Task: estimate the optB88-vdW//rev-vdW-DF2 result for Ir(acac)(CO)2 adsorbed on Ir(111) precovered with 5.0 C2H5 per nm² (1.61 nm² cell, acac: acetylacetonate) (remark: a rough estimate, and no saddle).
Answer: barrier to passage of the molecule through the surface layer, measured from the gas phase 0.74 eV

Task: estimate the r2SCAN ΔSCF on r2SCAN+rVV10 geometries result for a Br atom (bonded to Ti, and to 2 Rh of the surface; one of 2 alike) of intact adsorbed TiBr4 on bare Rh(111) (coverage 1.01 per nm²) (remark: its lab check passed, but had no case like this; partly dissociated, with a bond stretched by over 18%).
Answer: Br 3d5/2 BE (vs. EF, one-point calibration to experiment) 69.05 eV

Task: estimate the LAK with a full core hole on r2SCAN geometries result for an O atom (neighbours Ga at 2.04 Å (which has 5 O), In at 2.13 Å (5 O), Ga at 2.17 Å (5 O), In at 2.18 Å (5 O)) in amorphous InGaZnO_x (In/Ga/Zn molar ratio 2/3/1) (defect-free, quenched sample 6, rearranged to a lower form, 1 eV broadening, energy scale calibrated to ZnO's measured peak) (remark: not checked against measurements; a learned potential made the glass).
Answer: peak absorption cross section at the oxygen K edge (1st peak out of 2) 1.12 Mb and O K-edge XAS intensity at the top of peak 2 of 2 (as a cross section) 0.67 Mb

Task: estimate the optB88-vdW//rev-vdW-DF2 result for the reaction AlCl* → Al* + Cl* on Al/Rh-terminated RhAl(110) precovered with 4.9 AlCl per nm² (1.01 nm² cell) (remark: the same calculation in rev-vdW-DF2 missed its lab check on clean surfaces' barriers; an adsorbed state may be short-lived; the barrier may be too high, as the path starts above the reactants' lowest state).
Answer: activation barrier for the back reaction starting from separately adsorbed products 0.46 eV

Q: What does rev-vdW-DF2 give for the band of the Si-O stretch of O bonded to three Hf and Si (mixed with the Hf-O stretch of O bonded to Hf and Si; one mode per cell) at the reacting site after the step O-H* + Si(nPr)Cl3 → O-Si(nPr)Cl2* + HCl on hydroxyl-terminated monoclinic HfO2(-111) with 2.3 terminal and 2.3 bridged OH per nm² (1.3 nm² cell) (remark: not checked against measurements; the product may have lower forms)?
A: The out-of-plane IR intensity per cell is 61 km/mol.

Q: What does r2SCAN+rVV10 give for the reaction Ge-H* + SiH2Cl2 → Ge-Cl* + SiH3Cl (ligand's swap with surface hydrogen) on Ge(100)-(2×1), with one H on each dimer atom (1.28 nm² cell) (remark: not checked against measurements)?
A: The forward reaction barrier from the adsorbed state is 1.34 eV, the transition-state energy relative to the separated reactants is 1.05 eV, the reverse activation barrier measured from the adsorbed final state is 1.15 eV and the energetic span δE, max(Ej − Ei) with state j after state i, desorption included is 1.34 eV.

Q: What does DFT (r2SCAN) give for an O atom (bonded to 2 Ga and 1 Zn; to 2 Ga and 2 Zn without the defect; 3.59 Å from the defect) at an O vacancy with one H 2.5 Å away (charge -1; as H on metal; the missing O was bonded to 2 Ga and 2 Zn; the metals nearest to the vacant site are Zn at 1.6 Å, Ga at 2.1 Å, Ga at 2.2 Å, Zn at 2.4 Å and Ga at 3.6 Å) in amorphous Ga-Zn oxide (Ga:Zn = 2:1) (remark: not checked against measurements; a learned potential made the glass; metals trap two of the electrons; without the cell's charged background, about 0.2 eV higher per unit of positive charge; with the core hole its sign may differ)?
A: The initial-state contribution to the O 1s binding energy shift from the average over O atoms in the defect-free film is -0.83 eV and the ΔEB(O 1s, initial state) with respect to the same site in the defect-free cell is -0.56 eV.

Q: What does RPBE on r2SCAN geometries give for Zn impurity in cubic TiRu in Pm-3m, No. 221 (rich limits set by the pure elements or spontaneous vacancies, ignoring other compounds) (remark: the same calculation in r2SCAN missed its lab check; may not be converged with the cell's size; this route is in doubt)?
A: The Ru-rich equilibrium activation enthalpy of diffusion via V_Ti, with its most stable site as the zero of energy is 4.65 eV and the equilibrium activation energy for diffusion by the Ti vacancy mechanism, relative to its most stable site (Ti-rich limit) is 7.12 eV.

Q: What does DFT (r2SCAN) give for a free-standing 0.6 nm diameter [010] nanowire of Cu3Al in Pmmn (with the a axis shorter than b, 12 atoms per repeat, as Al3Cu9)?
A: The fraction of bulk bonds broken in the ideal cut (bond cutoff 3.08 Å) is 39 % and the share of atoms with fewer nearest neighbours than in the bulk (ideal cut) is 100 %.

Q: What does DFT-LDA give for polar orthorhombic (Pca21) ZrO2 with Ce on 6.25% of the cation sites ((111) film at +1% biaxial strain, one quasi-random Zr30Ce2O64 cell, uniform polarization reversal through the tetragonal structure) (remark: the same calculation in r2SCAN+rVV10 missed its lab check; real films switch at far lower fields)?
A: The homogeneous-switching coercive field from the path's steepest slope, forward is 7.6 MV/cm and the intrinsic coercive field for backward switching, from the steepest slope of the energy path is 7.4 MV/cm.

Q: What does r2SCAN+rVV10 give for the reaction Ge-Ge + HF → Ge-F + H-Ge of one molecule with one Ge-Ge bond in vitreous GeSe (at one 2.53 Å bond picked as typical, with the attacked Ge bonded to 2 Se and 2 Ge, and the leaving Ge to 2 Se and 2 Ge at angles of 95°, 108° and 139° to the bond) (remark: this method missed its lab check on reaction energies; a learned potential made the glass; other bonds change too)?
A: The energy change on reaction, starting from the free gas and the gas-free glass (negative when favoured) is 0.29 eV.

Q: What does hybrid DFT (HSE06) give for interstitial Ni in α-Al2O3 in R-3c (charge +1, spin 1/2, about Ci symmetry, nucleus: Al with 6 O at 1.83 to 2.03 Å, 2.81 Å from the atom with the most spin, mean of 2 alike) (remark: the isotropic part lacks core polarization)?
A: The smallest-magnitude principal component of A(²⁷Al) is 0.60 MHz, the ²⁷Al principal hyperfine constant Aii (middle in magnitude) is -1.90 MHz and the largest-magnitude principal value of the ²⁷Al hyperfine tensor is -2.05 MHz.